Pb2YNbO6 in C2/m, under biaxial strain of +2.4% in the (001) plane | PBEsol | energy relative to the unstrained structure: 9.289 meV/atom | half-trace of the in-plane stress tensor (compression negative): 4.386 GPa
alpha-Si3N4, +1.8% shear, axes [0001] and [11-20] | PBEsol | energy relative to the unstrained structure: 1.318 meV/atom | tangential stress: 2.222 GPa
KNaTl2Cl8 in I-4, -3% strain along [100], no Poisson relaxation | r²SCAN | energy relative to the unstrained structure: 3.110 meV/atom | uniaxial stress σ (positive in tension): -0.982 GPa
InGa4AlN6 in P3, -1.5% uniaxial strain parallel to [0001] | r2SCAN+D3(BJ) | energy relative to the unstrained structure: 2.714 meV/atom | uniaxial stress σ (positive in tension): -4.741 GPa
wolframite-type GaTaO4 in P2/c, +2% biaxial strain in the (001) plane | MACE-MPA-0+D3(BJ) (machine-learned potential) | energy relative to the unstrained structure: 8.596 meV/atom | half-trace of the in-plane stress tensor (compression negative): 6.088 GPa
Co3Ni3GeSi5 in Pmm2, -0.5% biaxial strain in the (001) plane | PET-OMat-S (machine-learned potential) | energy relative to the unstrained structure: 0.552 meV/atom | half-trace of the in-plane stress tensor (compression negative): -1.519 GPa
MgVO3 in Cmcm, +2.4% biaxial strain in the (100) plane, other dimensions held | MACE-MPA-0 (machine-learned potential) | energy relative to the unstrained structure: 12.79 meV/atom | half-trace of the in-plane stress tensor (compression negative): 5.590 GPa
BaSbAs in P2_1/m, +1% strain along [001], no Poisson relaxation | r²SCAN | energy relative to the unstrained structure: 0.563 meV/atom | uniaxial stress σ (positive in tension): 0.620 GPa
Bi4Se3Te3 in R3m, +2.4% uniaxial strain along [11-20] | rev-vdW-DF2 | energy relative to the unstrained structure: 2.873 meV/atom | uniaxial stress σ (positive in tension): 1.200 GPa
HfFe2Pd9 in P4/mmm, -1% biaxial strain in the (110) plane | PET-OMat-S (machine-learned potential) | energy relative to the unstrained structure: 2.752 meV/atom | half-trace of the in-plane stress tensor (compression negative): -2.964 GPa
Hf2PdAs4 in P-4m2, +0.75% shear strain between [110] and [001] | PET-OMAD-S (machine-learned potential) | energy relative to the unstrained structure: 0.193 meV/atom | tangential stress: 0.457 GPa
Na2CN2 in C2/m, under biaxial strain of -1% in the (001) plane | HSE06 | energy relative to the unstrained structure: 0.874 meV/atom | half-trace of the in-plane stress tensor (compression negative): -0.963 GPa
Fe2CoAl2Ga2 in Fmmm, under biaxial strain of -1.5% in the (001) plane | PET-OMAD-S (machine-learned potential) | energy relative to the unstrained structure: 7.039 meV/atom | half-trace of the in-plane stress tensor (compression negative): -6.102 GPa
TlCuO2 in P6_3/mmc, under biaxial strain of -1.5% in the (0001) plane | r²SCAN | energy relative to the unstrained structure: 3.286 meV/atom | half-trace of the in-plane stress tensor (compression negative): -2.147 GPa
Ti2FeAuCo2Al2 in P-4m2, under biaxial strain of -1.5% in the (001) plane | SevenNet-l3i5 (machine-learned potential) (remark: doubtful: it relaxed to a cell whose proportions differ from the given one's by over 8%) | energy relative to the unstrained structure: 2.257 meV/atom | half-trace of the in-plane stress tensor (compression negative): -1.706 GPa
C6H5I2N in P2_12_12_1, under biaxial strain of -1% in the (010) plane | rVV10 | energy relative to the unstrained structure: 0.154 meV/atom | half-trace of the in-plane stress tensor (compression negative): -0.151 GPa
MgPdAu6 in I4/mmm, under biaxial strain of -1.6% in the (001) plane | EAM (force field) | energy relative to the unstrained structure: 2.376 meV/atom | half-trace of the in-plane stress tensor (compression negative): -1.482 GPa
rhombohedral graphite (C) in R-3m, +2% uniaxial strain along [0001] | LDA | energy relative to the unstrained structure: 0.001 meV/atom | uniaxial stress σ (positive in tension): 0.558 GPa
PbSnS2 in Amm2, under biaxial strain of -1% in the (001) plane | LDA | energy relative to the unstrained structure: 2.250 meV/atom | half-trace of the in-plane stress tensor (compression negative): -1.504 GPa
Ba2Ga3Al4Ge in P-4m2, +4.5% biaxial strain in the (001) plane, other dimensions held | PET-MAD-S 1.6 (machine-learned potential) | energy relative to the unstrained structure: 31.13 meV/atom | half-trace of the in-plane stress tensor (compression negative): 4.444 GPa
L11 PtCu in R-3m, -0.5% uniaxial strain along [11-20] | MACE-MPA-0 (machine-learned potential) | energy relative to the unstrained structure: 0.248 meV/atom | uniaxial stress σ (positive in tension): -1.152 GPa
Ba6SiGeO2 in I-42m, +3% strain along [110], no Poisson relaxation | mBEEF | energy relative to the unstrained structure: 4.382 meV/atom | uniaxial stress σ (positive in tension): 1.687 GPa
γ′-Ni3Al in Pm-3m, under biaxial strain of +2% in the (001) plane | EAM (force field) | energy relative to the unstrained structure: 2.262 meV/atom | half-trace of the in-plane stress tensor (compression negative): 0.913 GPa
Sr2AgAuBi2 in P-4m2, -1% uniaxial strain along [100] | HSE06 | energy relative to the unstrained structure: 0.455 meV/atom | uniaxial stress σ (positive in tension): -0.486 GPa